DFT results

crystal; symmetry; case; method; result
Co₂CuAl₄; R3̄m; -; PBEsol+DMFT; "largest screened d-shell local moment in the paramagnetic phase 0.079 Bohr magnetons; largest instantaneous d-shell magnetic moment 1.298 Bohr magnetons; mass enhancement m*/m 1.219"
LaCoNb₂O₇Br; P4/mmm; ε_biax = +1.5% in the (001) plane, all other strains zero; PBEsol+DMFT; "largest screened d-shell local moment in the paramagnetic phase 2.858 Bohr magnetons; largest instantaneous d-shell magnetic moment 2.890 Bohr magnetons"
beta-Cr2N; P-31m; -; PBEsol+DMFT; "largest screened d-shell local moment in the paramagnetic phase 0.479 Bohr magnetons; largest instantaneous d-shell magnetic moment 2.061 Bohr magnetons; mass enhancement m*/m 1.543"
RuPtCuAl₃; Pmm2; -; PBEsol+DMFT; "largest screened d-shell local moment in the paramagnetic phase 0.632 Bohr magnetons; largest instantaneous d-shell magnetic moment 1.616 Bohr magnetons; mass enhancement m*/m 1.456"